First-principles data

When the gas-phase ion-pair formation e⁻ + SeMePh → SePh⁻ + CH3⁺ + e⁻ is calculated with r²SCAN-D4//ωB97X-D3(BJ) (remark: not checked against measurements), the thermochemical threshold energy at 0 K is 10.26 eV. When the gas-phase dissociative ionization e⁻ + SnMe(OMe)2 → Sn(OMe)2⁺ (rearranged) + CH3 + 2 e⁻ is calculated with CCSD(T)//ωB97X-D3(BJ) (remark: not checked against measurements), the thermochemical threshold energy at 0 K is 9.18 eV. We ran B2GP-PLYP-D3(BJ)//ωB97X-D3(BJ) on the gas-phase dissociative ionization e⁻ + Ti(vinyl)(NMe2)3 → Ti(NMe2)3 + C2H3⁺ + 2 e⁻ (remark: not checked against measurements) and found that its thermochemical threshold energy at 0 K is 11.97 eV. We ran PBE0-D3(BJ)//ωB97X-D3(BJ) on the gas-phase dissociative ionization e⁻ + LaCp2(SH) → LaCp(SH)⁺ + Cp + 2 e⁻ (remark: not checked against measurements) and found that its thermochemical threshold energy at 0 K is 9.33 eV.